Calculated properties

| Formula | Space group | Functional | net magnetic moment μ [μB per atom] |
|---|---|---|---|
| GdLuO3 | P3m1 | r²SCAN | 1.40 |
| orthorhombic MnTl3Na2F9 | Pmc21 | r²SCAN | 0.20 |
| monoclinic Mn2Li2B2O7 | P21/m | PBE+U | 0.61 |
| orthorhombic Ni3LaSi2 | Imma | PBE | 0.00 |